Computed values

Q: What does RPBE//rev-vdW-DF2 give for the reaction Ni(tmeda)Cl2* → Ni(CH3N(CH2)CH2CH2N(CH3)CH3)Cl2* + H* on Al-terminated NiAl(100) (tmeda: tetramethylethylenediamine) (remark: the program warned about an electronic state; may be bound too weakly, as this method favours another spin; the barrier may be far too high, as the path may not begin at the reactant's lowest pose; it probably has a faster way to split)?
A: The energy barrier for the surface reaction from the adsorbed initial state is 1.33 eV and the apparent activation energy relative to the gas-phase reactant is -1.97 eV.

Q: What does rev-vdW-DF2 give for the reaction Ir(CH2CHCHCH2)(Cp)* → Ir(CH2CHCHCH2)* + (Cp)* on Ir(211) precovered with 7.7 O per nm² (1.82 nm² cell) (remark: this method missed its lab check on clean surfaces' barriers; the barrier may be too high, as the path starts above the reactants' lowest state; DFT didn't follow the whole path)?
A: The energy barrier for the surface reaction from the adsorbed initial state is 1.82 eV and the apparent activation energy relative to the gas-phase reactant is -0.51 eV.